Relaxed structures from a DFT study of interstitial O near the interface of amorphous HfO2 on amorphous In3GaZn2O8

They can include metastable forms and reference structures, such as a clean host or a free molecule. Learned potentials proposed many of the starting structures, and made any amorphous part.

A periodic cell (Ga10Hf40In30O161Zn20), relaxed in HSE06:
261
Lattice="11 0 0 0 11 0 0 0 26.6804" pbc="T T T"
In 1.829 9.176 0.192
O 4.186 5.509 0.322
O 5.032 4.359 0.507
O 5.195 10.835 0.485
O 3.54 8.135 0.716
Ga 0.866 4.059 0.787
In 9.595 1.839 0.955
O 10.553 5.372 0.966
O 0.564 7.697 1.048
Zn 5.185 1.716 1.117
O 7.475 9.598 1.547
O 7.134 5.433 1.571
O 9.001 7.38 1.602
Zn 7.022 7.49 1.558
In 1.924 0.905 1.839
In 9.668 9.431 1.777
O 0.743 10.152 1.825
O 0.631 2.555 1.92
O 1.984 5.03 2.01
In 4.865 9.441 1.958
In 3.669 6.493 2.186
Zn 7.255 0.355 2.349
O 3.617 2.083 2.372
O 6.512 2.29 2.443
Zn 5.961 4.143 2.395
In 8.983 5.276 2.433
Ga 0.774 6.44 2.409
O 9.269 0.419 2.488
O 9.21 3.2 2.797
O 5.383 7.589 2.812
O 3.124 10.369 2.869
Zn 3.086 3.74 3.262
O 2.132 7.353 3.309
O 4.633 5.012 3.472
O 5.764 10.687 3.543
O 10.559 6.001 3.703
In 1.533 9.254 3.684
Zn 4.18 0.788 3.837
O 10.293 9.119 3.889
Zn 7.772 2.446 3.961
In 0.054 3.295 4.017
O 0.677 1.236 4.327
O 7.966 5.647 4.305
In 9.938 0.115 4.546
In 5.799 6.559 4.691
In 9.268 7.412 4.687
O 1.907 3.933 4.753
O 7.997 0.671 4.928
O 7.298 8.106 4.852
In 6.622 9.928 5.324
O 3.471 1.28 5.501
O 7.096 3.095 5.681
O 9.85 3.657 5.651
O 3.843 6.891 5.687
O 1.85 9.306 5.74
Ga 8.14 4.639 5.877
In 2.618 5.234 6.205
In 1.534 1.077 6.269
O 4.74 9.692 6.329
O 6.343 5.501 6.375
O 10.637 0.007 6.549
Ga 3.345 8.455 6.512
O 9.911 7.916 6.574
Ga 4.266 0.391 6.919
In 7.629 1.417 6.95
Zn 5.53 3.595 6.884
Zn 0.331 9.155 6.992
O 7.436 10.356 7.2
O 5.571 1.57 7.395
O 3.848 4.248 7.496
O 8.843 5.285 7.477
O 1.041 5.486 7.475
In 10.601 3.947 7.677
O 2.746 0.267 7.919
O 0.857 2.219 7.928
Ga 9.16 7.024 7.953
O 9.082 2.298 8.07
Zn 6.37 6.047 8.188
O 2.809 8.101 8.244
In 10.301 0.562 8.58
O 7.548 7.543 8.743
O 6.34 4.073 8.82
O 0.486 9.754 8.877
Zn 1.482 6.701 8.968
In 7.042 9.653 9.088
O 10.427 7.003 9.295
Zn 5.431 1.322 9.417
Zn 2.137 1.917 9.368
In 4.306 4.457 9.544
In 2.621 9.774 9.534
O 5.029 10.387 9.57
O 7.299 1.242 9.724
In 8.032 3.348 9.745
O 9.043 10.031 9.737
O 10.046 4.22 9.798
O 5.268 6.413 9.833
O 3.99 2.448 9.893
O 2.659 5.64 10.248
Ga 10.51 8.788 10.264
O 10.425 1.189 10.527
O 2.319 0.436 10.748
O 1.335 8.02 10.722
Ga 9.803 5.893 10.78
In 7.002 7.045 10.993
In 3.764 7.173 11.128
O 1.649 2.953 11.192
O 8.012 5.263 11.161
O 6.653 9.065 11.16
In 8.524 0.574 11.254
O 9.168 7.653 11.322
O 3.582 9.14 11.527
Ga 5.169 10.123 11.533
In 10.609 3.02 11.587
O 8.512 2.699 11.767
Zn 0.758 0.377 11.854
In 3.56 1.913 11.929
O 4.038 4.061 12.115
In 2.028 4.774 12.111
O 10.799 9.68 12.085
O 5.424 0.878 12.218
O 10.873 5.227 12.172
O 5.395 6.751 12.543
In 1.31 8.311 12.791
Zn 8.044 4.207 12.9
O 8.061 10.697 13.03
In 9.112 8.793 13.077
O 10.82 1.513 13.16
O 2.588 6.587 13.177
Ga 4.966 5.1 13.269
O 2.613 1.009 13.569
O 5.198 9.857 13.67
O 6.389 4.104 13.793
O 10.686 7.488 13.863
O 1.224 3.931 13.956
Zn 5.861 8.05 13.984
O 7.72 7.739 14.089
Hf 6.352 0.421 14.208
Zn 3.37 10.368 14.334
O 9.193 4.594 14.415
Hf 10.965 5.579 14.374
Zn 9.776 0.742 14.7
Hf 1.182 2.032 14.689
O 2.226 8.771 14.651
O 4.315 5.312 15.006
O 5.205 1.938 15.086
Hf 3.122 7.001 15.348
O 8.061 0.471 15.388
O 0.479 10.957 15.388
Zn 8.283 6.74 15.576
O 10.436 2.449 15.674
O 4.879 7.987 15.677
Hf 5.822 3.912 15.764
O 1.474 5.917 15.828
O 2.451 2.402 16.232
O 5.849 10.779 16.181
O 9.995 5.965 16.251
O 3.105 10.733 16.288
O 7.477 2.824 16.388
Hf 9.246 3.881 16.437
O 6.947 5.467 16.382
Hf 1.357 9.749 16.673
Hf 4.326 1.235 16.835
O 7.622 7.961 17.063
Hf 5.791 8.954 17.207
Hf 7.764 0.936 17.315
O 4.669 3.407 17.33
O 2.467 7.847 17.263
O 10.779 8.309 17.38
O 0.109 4.131 17.604
Hf 0.63 6.436 17.648
O 9.448 10.709 17.667
Hf 1.981 3.334 17.913
O 8.616 4.678 18.219
O 5.922 1.286 18.312
O 9.214 2.097 18.268
Hf 7.067 6.048 18.346
Hf 9.026 8.832 18.344
O 5.295 7.421 18.445
O 4.475 9.921 18.536
O 7.201 10.044 18.529
O 1.262 10.699 18.465
O 3.339 1.915 18.665
O 2.155 5.199 18.712
O 0.861 2.152 19.125
Hf 10.45 0.588 19.237
O 5.971 4.834 19.328
Hf 5.23 3.022 19.416
Hf 10.022 3.708 19.444
Hf 3.6 8.186 19.407
O 10.669 5.903 19.507
O 8.333 7.213 19.496
O 1.495 7.752 19.758
O 10.009 9.515 19.989
Hf 5.885 10.721 20.039
Hf 2.461 0.687 20.054
O 6.796 2.437 20.5
Hf 1.514 5.812 20.645
O 3.613 6.577 20.632
O 4.483 1.055 20.707
O 9.795 1.978 20.735
O 8.689 4.523 20.747
O 2.688 9.747 20.75
O 5.036 9.072 20.936
O 0.61 0.214 20.997
O 0.471 4.025 21.034
O 4.261 3.727 21.096
Hf 9.287 6.371 21.139
Hf 0.683 9.099 21.208
O 7.297 10.642 21.401
O 2.265 1.963 21.661
O 0.094 7.016 21.867
Hf 7.462 3.47 22.001
Hf 0.306 2.172 22.067
O 8.031 7.637 22.102
Hf 4.393 5.537 22.192
O 6.406 5.212 22.39
O 2.269 5.674 22.548
Hf 4.117 2.182 22.552
Hf 3.878 9.197 22.639
Hf 8.175 9.559 22.722
O 1.955 8.601 22.841
O 10.192 9.421 22.805
O 4.117 0.124 23.131
O 8.872 5.386 23.086
O 6.123 2.341 23.21
O 4.782 7.385 23.254
O 8.755 2.661 23.392
O 4.069 4.083 23.583
O 0.564 0.695 23.708
O 0.328 3.262 23.816
Hf 7.298 6.575 23.784
Hf 1.341 6.89 23.853
O 7.323 8.583 24.32
O 8.616 10.95 24.268
O 3.107 1.97 24.489
Hf 9.625 4.234 24.619
Hf 10.477 10.275 24.703
Hf 7.363 1.718 24.764
O 6.189 10.997 24.805
O 10.942 5.902 24.93
O 3.885 9.266 24.854
O 5.813 5.838 25.03
O 2.763 6.533 25.123
Hf 4.22 0.28 25.246
Hf 1.077 1.94 25.232
O 0.568 8.53 25.233
Hf 3.948 3.78 25.507
O 8.478 6.17 25.506
Hf 4.524 7.401 25.491
O 7.939 3.512 25.616
O 5.21 2.208 25.885
Hf 7.249 9.838 26.121
O 10.845 0.597 26.21
O 10.562 3.147 26.234
O 9.301 9.143 26.236
O 2.159 3.441 26.305
Zn 6.996 5.01 26.382
Hf 10.102 7.131 26.392
O 2.449 0.266 26.47
O 6.08 8.195 26.626
O 7.902 0.912 26.672

A periodic cell (Ga10Hf40In30O161Zn20), relaxed in HSE06:
261
Lattice="11 0 0 0 11 0 0 0 26.6804" pbc="T T T"
In 1.825 9.188 0.224
O 4.186 5.485 0.305
O 5.278 10.764 0.411
O 5.029 4.33 0.485
O 3.547 8.137 0.703
Zn 6.042 1.562 0.778
Ga 0.855 4.064 0.787
In 9.626 1.821 0.976
O 10.551 5.39 0.954
O 0.499 7.756 1.091
O 7.103 5.355 1.575
Zn 7.001 7.446 1.561
O 8.96 7.36 1.593
O 7.469 9.622 1.571
In 1.999 0.95 1.822
In 9.695 9.406 1.771
O 0.77 10.204 1.845
O 0.609 2.553 1.901
O 1.965 5.051 2.005
In 4.886 9.458 1.966
In 3.669 6.49 2.169
Zn 5.864 4.043 2.367
In 8.963 5.276 2.421
Ga 0.764 6.459 2.415
O 9.302 0.397 2.492
O 3.563 2.145 2.465
O 6.517 2.222 2.504
Zn 7.337 0.203 2.717
O 9.22 3.205 2.789
O 5.386 7.585 2.799
O 3.166 10.374 2.844
Zn 3.043 3.761 3.305
O 2.138 7.371 3.288
O 4.624 5.018 3.467
O 10.546 5.992 3.696
In 1.573 9.282 3.675
O 5.728 10.62 3.652
Zn 4.218 0.871 3.791
O 10.302 9.104 3.883
Zn 7.812 2.494 3.967
In 0.045 3.313 4.021
O 7.961 5.636 4.306
O 0.663 1.272 4.355
In 9.97 0.098 4.559
In 5.793 6.521 4.672
In 9.271 7.403 4.691
O 1.868 3.969 4.793
O 8 0.635 4.885
O 7.291 8.073 4.873
In 6.592 9.86 5.419
O 3.474 1.24 5.501
O 7.09 3.081 5.676
O 9.824 3.654 5.654
O 3.843 6.881 5.697
O 1.856 9.291 5.738
Ga 8.123 4.641 5.886
In 2.608 5.246 6.239
In 1.538 1.108 6.276
O 6.328 5.478 6.376
O 4.742 9.659 6.431
Ga 3.335 8.436 6.529
O 10.648 0.002 6.558
O 9.908 7.919 6.576
Ga 4.253 0.382 6.931
In 7.629 1.413 6.925
Zn 5.518 3.58 6.895
Zn 0.34 9.15 6.995
O 7.474 10.359 7.223
O 5.575 1.553 7.397
O 3.836 4.233 7.51
O 8.829 5.29 7.482
O 1.022 5.489 7.496
In 10.586 3.947 7.679
O 2.734 0.278 7.936
O 0.847 2.227 7.936
Ga 9.149 7.031 7.954
O 9.069 2.288 8.067
Zn 6.367 6.041 8.187
O 2.786 8.091 8.258
In 10.293 0.556 8.582
O 7.533 7.55 8.739
O 6.334 4.064 8.823
O 0.478 9.749 8.884
Zn 1.462 6.699 8.988
In 7.037 9.661 9.11
O 10.408 7.003 9.301
Zn 5.43 1.319 9.421
Zn 2.132 1.914 9.371
In 2.61 9.773 9.537
In 4.303 4.451 9.556
O 5.025 10.386 9.582
O 7.295 1.23 9.741
In 8.023 3.335 9.749
O 10.032 4.215 9.799
O 5.263 6.407 9.832
O 9.039 10.027 9.752
O 3.988 2.442 9.898
O 2.654 5.637 10.253
Ga 10.5 8.784 10.271
O 10.421 1.189 10.527
O 1.318 8.011 10.727
O 2.313 0.434 10.756
Ga 9.79 5.888 10.782
In 6.994 7.042 10.995
In 3.759 7.171 11.127
O 1.645 2.951 11.194
O 8 5.256 11.163
O 6.644 9.06 11.173
In 8.527 0.572 11.268
O 9.154 7.647 11.329
O 3.569 9.136 11.527
Ga 5.159 10.119 11.543
In 10.606 3.02 11.587
O 8.508 2.696 11.773
Zn 0.751 0.372 11.855
In 3.555 1.91 11.931
O 4.036 4.059 12.112
In 2.023 4.772 12.113
O 10.79 9.677 12.089
O 5.418 0.878 12.226
O 10.866 5.224 12.17
O 5.388 6.75 12.543
In 1.303 8.309 12.792
Zn 8.038 4.204 12.902
O 8.057 10.692 13.041
In 9.104 8.787 13.081
O 10.812 1.508 13.158
O 2.581 6.585 13.177
Ga 4.961 5.098 13.268
O 2.609 1.004 13.571
O 5.189 9.852 13.663
O 6.384 4.107 13.798
O 10.68 7.486 13.864
O 1.219 3.926 13.952
Zn 5.855 8.047 13.985
O 7.713 7.735 14.092
Hf 6.344 0.42 14.207
Zn 3.364 10.363 14.331
O 9.189 4.591 14.415
Hf 10.961 5.576 14.371
O 2.219 8.77 14.649
Zn 9.77 0.737 14.701
Hf 1.175 2.028 14.684
O 4.307 5.311 15.003
O 5.203 1.941 15.088
Hf 3.117 7 15.345
O 8.052 0.486 15.391
O 0.472 10.952 15.385
Zn 8.28 6.739 15.579
O 10.433 2.446 15.67
O 4.873 7.985 15.678
Hf 5.813 3.918 15.766
O 1.473 5.91 15.822
O 2.449 2.395 16.223
O 9.993 5.966 16.246
O 5.836 10.77 16.168
O 3.1 10.726 16.286
O 7.469 2.835 16.393
Hf 9.246 3.879 16.433
O 6.933 5.476 16.384
Hf 1.352 9.745 16.671
Hf 4.316 1.23 16.825
O 7.621 7.968 17.061
Hf 5.789 8.955 17.204
Hf 7.762 0.949 17.315
O 4.644 3.421 17.328
O 2.456 7.843 17.255
O 10.776 8.311 17.377
O 0.118 4.138 17.593
Hf 0.632 6.438 17.641
O 9.445 10.716 17.664
Hf 1.993 3.34 17.901
O 9.224 2.11 18.246
O 8.624 4.688 18.209
O 5.907 1.287 18.29
Hf 7.068 6.051 18.346
Hf 9.025 8.838 18.341
O 5.296 7.422 18.445
O 4.476 9.921 18.535
O 7.2 10.054 18.527
O 1.262 10.702 18.463
O 3.336 1.911 18.658
O 2.16 5.202 18.71
O 0.866 2.162 19.115
Hf 10.454 0.597 19.224
O 5.977 4.828 19.326
Hf 5.22 3.02 19.4
Hf 10.036 3.719 19.43
Hf 3.609 8.19 19.415
O 10.68 5.911 19.5
O 8.336 7.219 19.489
O 1.508 7.758 19.761
O 10.012 9.517 19.986
Hf 5.886 10.73 20.035
Hf 2.457 0.693 20.052
O 6.812 2.425 20.441
Hf 1.522 5.815 20.643
O 3.621 6.576 20.636
O 4.481 1.063 20.7
O 9.793 1.986 20.71
O 8.699 4.542 20.726
O 2.689 9.757 20.752
O 5.038 9.077 20.932
O 0.603 0.223 20.992
O 0.47 4.029 21.032
O 4.27 3.725 21.094
Hf 9.295 6.387 21.134
Hf 0.687 9.105 21.205
O 7.293 10.647 21.405
O 2.257 1.968 21.661
Hf 7.463 3.474 21.936
O 0.105 7.024 21.86
Hf 0.29 2.175 22.062
O 8.024 7.647 22.088
Hf 4.398 5.534 22.198
O 6.415 5.21 22.372
Hf 4.106 2.183 22.546
O 2.272 5.673 22.55
Hf 3.884 9.197 22.639
Hf 8.178 9.559 22.72
O 1.959 8.609 22.845
O 10.196 9.411 22.806
O 4.114 0.128 23.126
O 6.141 2.321 23.127
O 8.892 5.414 23.069
O 4.789 7.378 23.243
O 8.788 2.667 23.305
O 4.082 4.073 23.59
O 0.564 0.694 23.707
O 0.337 3.264 23.812
Hf 7.303 6.572 23.772
Hf 1.342 6.895 23.85
O 8.644 10.97 24.248
O 7.341 8.579 24.32
O 3.108 1.963 24.501
Hf 7.387 1.711 24.641
Hf 9.629 4.24 24.59
Hf 10.488 10.268 24.701
O 3.925 9.259 24.835
O 6.219 10.982 24.761
O 10.941 5.906 24.925
O 5.822 5.842 25.016
O 2.759 6.542 25.121
Hf 4.236 0.269 25.237
Hf 1.066 1.943 25.231
O 0.569 8.525 25.25
O 7.908 3.521 25.505
Hf 3.945 3.736 25.512
O 8.477 6.164 25.502
Hf 4.527 7.389 25.483
O 5.277 2.195 25.788
Hf 7.218 9.81 26.128
O 10.836 0.597 26.21
O 10.535 3.152 26.22
O 9.289 9.154 26.244
O 2.143 3.435 26.303
Zn 6.995 4.997 26.369
Hf 10.09 7.125 26.385
O 2.468 0.245 26.456
O 7.856 1.001 26.65
O 6.104 8.153 26.619

A periodic cell (Ga10Hf40In30O161Zn20, charge -1, net moment 1 μB), relaxed in HSE06:
261
Lattice="11 0 0 0 11 0 0 0 26.6804" pbc="T T T"
O 5.197 3.37 0.033
O 6.072 8.271 0.02
In 1.685 9.318 0.266
O 4.252 5.858 0.454
O 5.073 10.894 0.505
Ga 0.83 4.111 0.714
O 10.477 5.415 0.894
In 9.648 1.838 0.951
O 3.424 8.314 0.987
Zn 5.006 1.749 1.058
O 0.413 7.802 1.072
O 7.036 5.365 1.423
Zn 6.921 7.425 1.547
O 7.408 9.724 1.522
O 8.876 7.388 1.626
In 9.591 9.431 1.783
O 0.583 2.635 1.902
O 0.698 10.227 1.918
In 1.872 0.98 1.998
Zn 5.714 4.093 1.993
O 1.9 5.068 1.99
In 4.847 9.537 2.092
Zn 7.222 0.455 2.338
In 3.62 6.537 2.287
In 8.87 5.264 2.356
Ga 0.685 6.472 2.361
O 9.255 0.437 2.479
O 3.56 2.15 2.458
O 6.406 2.261 2.46
O 9.148 3.218 2.792
O 5.381 7.637 2.875
O 3.094 10.449 3.012
Zn 3.03 3.818 3.283
O 4.643 4.984 3.396
O 2.013 7.332 3.361
O 10.482 5.943 3.646
O 5.757 10.733 3.62
In 1.509 9.26 3.71
Zn 4.214 0.9 3.883
Zn 7.654 2.507 3.929
O 10.247 9.131 3.898
In 10.993 3.414 3.987
O 0.657 1.321 4.301
O 7.917 5.642 4.278
In 9.928 0.165 4.511
In 5.815 6.516 4.662
In 9.247 7.401 4.656
O 1.857 3.98 4.778
O 7.989 0.698 4.927
O 7.293 8.091 4.915
In 6.634 9.925 5.349
O 3.469 1.347 5.55
O 7.073 3.106 5.693
O 9.826 3.696 5.664
O 3.835 6.889 5.668
O 1.849 9.297 5.762
Ga 8.117 4.651 5.871
In 1.519 1.142 6.246
In 2.603 5.258 6.224
O 6.322 5.495 6.378
O 4.738 9.702 6.358
O 10.648 0.034 6.521
Ga 3.352 8.452 6.513
O 9.916 7.895 6.551
Ga 4.25 0.399 6.934
In 7.632 1.429 6.928
Zn 5.509 3.588 6.884
Zn 0.308 9.167 6.966
O 7.461 10.367 7.216
O 5.575 1.562 7.406
O 3.834 4.252 7.503
O 8.809 5.294 7.487
O 1.028 5.499 7.497
In 10.583 3.964 7.677
O 2.723 0.284 7.926
O 0.846 2.24 7.928
Ga 9.154 7.033 7.94
O 9.075 2.297 8.074
Zn 6.381 6.043 8.185
O 2.83 8.091 8.253
In 10.302 0.565 8.564
O 7.545 7.552 8.743
O 6.336 4.067 8.827
O 0.475 9.749 8.861
Zn 1.48 6.712 8.98
In 7.038 9.662 9.092
O 10.411 7.005 9.293
Zn 5.437 1.322 9.42
Zn 2.141 1.907 9.352
In 4.307 4.455 9.545
In 2.615 9.772 9.519
O 5.023 10.388 9.574
O 7.3 1.237 9.744
In 8.028 3.34 9.749
O 9.044 10.028 9.743
O 10.041 4.219 9.798
O 5.275 6.408 9.83
O 3.99 2.445 9.889
O 2.664 5.641 10.253
Ga 10.504 8.786 10.258
O 10.433 1.185 10.516
O 2.32 0.429 10.742
O 1.321 8.017 10.71
Ga 9.804 5.89 10.78
In 7.011 7.042 10.984
In 3.781 7.167 11.127
O 1.655 2.95 11.186
O 8.014 5.256 11.166
O 6.644 9.057 11.157
In 8.538 0.568 11.257
O 9.166 7.648 11.328
O 3.571 9.131 11.524
Ga 5.162 10.118 11.535
In 10.617 3.016 11.579
Zn 0.765 0.369 11.849
O 8.522 2.694 11.77
In 3.562 1.907 11.921
O 4.047 4.052 12.112
In 2.035 4.768 12.111
O 10.805 9.674 12.086
O 5.423 0.876 12.219
O 10.88 5.221 12.169
O 5.409 6.733 12.538
In 1.32 8.302 12.781
Zn 8.051 4.199 12.906
O 8.071 10.684 13.028
O 10.829 1.508 13.149
In 9.125 8.782 13.085
O 2.604 6.58 13.165
Ga 4.978 5.084 13.272
O 2.615 0.994 13.554
O 5.204 9.845 13.642
O 6.397 4.087 13.802
O 10.699 7.477 13.859
O 1.235 3.923 13.956
Zn 5.877 8.043 13.963
O 7.734 7.727 14.095
Hf 6.36 0.408 14.207
Zn 3.377 10.353 14.316
O 9.199 4.59 14.416
Hf 10.976 5.57 14.379
O 2.236 8.754 14.64
Zn 9.785 0.731 14.682
Hf 1.193 2.019 14.686
O 4.318 5.291 15.004
O 5.215 1.918 15.092
Hf 3.139 6.99 15.34
O 8.077 0.452 15.385
O 0.487 10.944 15.37
Zn 8.288 6.704 15.575
O 4.899 7.968 15.649
O 10.445 2.432 15.656
Hf 5.826 3.888 15.777
O 1.486 5.922 15.823
O 5.852 10.74 16.14
O 2.465 2.373 16.225
O 10.009 5.941 16.254
O 3.105 10.717 16.258
O 7.492 2.806 16.382
Hf 9.264 3.861 16.442
O 6.949 5.443 16.392
Hf 1.36 9.742 16.667
Hf 4.341 1.185 16.839
O 7.663 7.926 17.06
Hf 5.83 8.923 17.179
Hf 7.811 0.921 17.313
O 4.665 3.387 17.34
O 2.512 7.837 17.266
O 10.806 8.287 17.364
O 0.143 4.108 17.59
Hf 0.647 6.408 17.661
O 9.495 10.687 17.662
Hf 2.026 3.307 17.913
O 9.26 2.082 18.239
O 8.637 4.652 18.215
O 5.953 1.26 18.288
Hf 9.059 8.808 18.34
Hf 7.086 6.02 18.362
O 5.316 7.379 18.396
O 1.291 10.689 18.446
O 4.512 9.901 18.458
O 7.244 10.03 18.482
O 3.372 1.866 18.665
O 2.175 5.178 18.694
O 0.908 2.139 19.126
Hf 10.503 0.567 19.232
O 5.983 4.807 19.348
Hf 3.594 8.136 19.323
Hf 5.251 2.982 19.433
Hf 10.067 3.686 19.442
O 10.684 5.871 19.507
O 8.358 7.191 19.497
O 1.478 7.713 19.709
O 10.045 9.492 19.985
Hf 5.918 10.718 19.983
Hf 2.516 0.671 20.099
O 6.847 2.401 20.459
Hf 1.532 5.792 20.639
O 3.591 6.541 20.585
O 4.527 1.013 20.715
O 9.848 1.946 20.704
O 8.725 4.509 20.727
O 2.727 9.692 20.659
O 5.094 9.044 20.796
O 0.66 0.18 20.999
O 0.499 3.999 21.03
O 4.294 3.627 21.123
Hf 9.301 6.35 21.17
Hf 0.741 9.074 21.191
O 7.323 10.628 21.355
O 2.311 1.921 21.721
O 0.122 6.997 21.882
Hf 7.51 3.439 21.966
Hf 0.334 2.15 22.098
O 8.021 7.632 22.077
Hf 4.393 5.435 22.167
O 6.416 5.092 22.413
O 2.275 5.638 22.536
Hf 4.051 9.038 22.513
Hf 8.231 9.54 22.649
Hf 4.167 2.108 22.675
O 2.079 8.509 22.768
O 10.246 9.433 22.774
O 5.048 7.246 22.872
O 8.844 5.409 23.076
O 4.112 10.977 23.086
O 6.222 2.316 23.207
O 8.932 2.632 23.255
O 0.59 0.705 23.746
O 4.083 4.029 23.662
Hf 7.112 6.636 23.725
O 0.446 3.274 23.803
Hf 1.372 6.89 23.835
O 8.611 10.955 24.203
O 7.305 8.694 24.264
Hf 9.736 4.231 24.504
O 4.919 9.092 24.52
O 3.232 1.777 24.552
Hf 7.563 1.726 24.672
Hf 10.472 10.271 24.699
O 10.935 5.913 24.905
O 6.1 0.362 25.002
O 2.876 6.377 25.018
O 5.643 5.925 25.064
Hf 4.081 0.021 25.229
O 0.43 8.471 25.198
Hf 1.219 1.909 25.288
O 3.042 9.232 25.301
O 8.012 3.567 25.437
O 8.349 6.329 25.457
Hf 3.902 4.472 25.624
Hf 4.357 7.555 25.903
Hf 7.188 9.931 26.114
O 10.891 0.545 26.213
O 10.589 3.118 26.188
O 2.16 3.63 26.199
Zn 6.934 4.96 26.229
O 9.225 9.209 26.248
Hf 9.991 7.154 26.324
O 2.416 0.501 26.607
O 7.985 0.985 26.612
